cyclo[CCH2CH(O)CHCHCH]* → cyclo[CCHCH(O)CHCHCH]* + H* on Mo(110) | harmonic transition-state theory on RPBE//rev-vdW-DF2 | log10(kf/s⁻¹) at 200 °C: 9.7 | log10(kf/s⁻¹) at 300 °C: 10.3 | log10(kf/s⁻¹) at 400 °C: 10.8 | 300 °C reverse rate constant per site at unit coverages, log10(k/s⁻¹): 6.6
reaction Ru(chd)(CO)3* → Ru(CO)3* + chd* on Ru(0001) precovered with 3.8 NH per nm², 1.59 nm² cell, chd: 1,3-cyclohexadiene | harmonic transition-state theory on r²SCAN+rVV10//rev-vdW-DF2 (remark: the same calculation in rev-vdW-DF2 missed its lab check on clean surfaces' barriers; the barrier may be too high, as the path starts above the reactants' lowest state; only an estimate, as no saddle converged; may be too fast, as any rise to the separated fragments isn't counted) | log10(kf/s⁻¹) at 200 °C: -11.6 | log10(kf/s⁻¹) at 300 °C: -7.0 | log10(kf/s⁻¹) at 400 °C: -3.8 | log10 of the reactive sticking probability at 300 °C, assuming no blocking by the layer: 0.0